The reaction O-AlEt2* + N2H4 → O-AlEt(NHNH2)* + C2H6 (co-reactant's ligand exchange; following O-H* + AlEt3 → O-AlEt2* + C2H6; the grafted Al is bonded to one O and one OH of the surface) on low-cristobalite SiO₂(101) carrying 4.9 single (Q³) SiOH groups per 100 Å² (slab area 1.63 nm² per cell) was studied in transition-state theory on r²SCAN+rVV10 (remark: this method missed its lab check on barriers), where its log10(k_f/s⁻¹) at 100 °C starting from the adsorbed pre-reaction complex equals 3.9, its log10(k_f/s⁻¹) at 200 °C starting from the adsorbed pre-reaction complex equals 5.7, its log10(k_f/s⁻¹) at 300 °C starting from the adsorbed pre-reaction complex equals 6.9 and its log10(k_f/s⁻¹) at 400 °C starting from the adsorbed pre-reaction complex equals 7.7.